Calculated properties

La3ReO8 (Cmcm), +1.12% shear strain between [010] and [100] by DFT-PBE => calculated minimum vertical band gap 1.940 eV
Ga2InLaS6 (#123) by DFT-PBEsol => formation energy from the elements -0.7 eV atom⁻¹
InSbSn2 (#225) by rSCAN (remark: doubtful) => near-Fermi-level density of states (DOS, window half-width ≈ 0.2 eV) 0.675 states/eV per atom, average vF 9.013 10⁵ m/s
Ag2AlCu (#123), external pressure of 4 GPa by EAM (force field) (remark: without LO-TO splitting) => ω_max(Γ) 288 cm^-1
TiO2 (Pnma), +0.75% shear strain between [100] and [001] by PET-OMat-S (machine-learned potential) => lowest optical phonon frequency at Γ (imaginary shown as negative) 24.64 cm^-1
ordered InP0.6As0.4 (#8), -1.5% strain applied along the [001] axis by DFT-r2SCAN => longest As bond length in the first coordination shell 2.630 Å, mean ε_trans 0.350 %
Cd3MgO8Sn4 (#156) by HSE06@PBE => calculated minimum vertical band gap 1.516 eV
Mo2Te3S, sheet, +4.8% biaxial strain in its plane by r2SCAN+SOC (remark: doubtful) => CBM depth below vacuum 4.3 eV
AlGa5N6 (#146) by DFT-r2SCAN => B0 200 GPa
KAuO2 (Cmcm), -2% uniaxial strain along [001] by DFT-PBE (remark: doubtful) => reciprocal of the direction-averaged inverse hole effective mass 2.835 m₀, energy relative to the unstrained structure 4.161 meV per atom
CuFeC2O6 (R-3) by DFT-PBE => formation energy from the elements -1.1 eV atom⁻¹
Sn4SSe7, sheet by DFT-HSE06 (remark: doubtful) => CBM depth below vacuum 5.2 eV
ordered SnS0.5Se0.5 (#31) by DFT (LDA) (remark: without LO-TO splitting) => ω_max(Γ) 248 cm^-1
PtW3 (#221) by DFT (LDA) => elastic stiffness c44 207.6 GPa, ν (Hill average) 0.323, longitudinal sound speed in the polycrystalline material 5.096 km/s, transverse elastic wave velocity in the polycrystal 2.607 km/s, elastic Debye temperature θD 351.6 K
O6SnSr2Ti (#25) by DFT-r2SCAN => calculated band-gap energy 2.8 eV
ordered SnS0.5Se1.5 (#156) by DFT-HSE06 => calculated band-gap energy 1.2 eV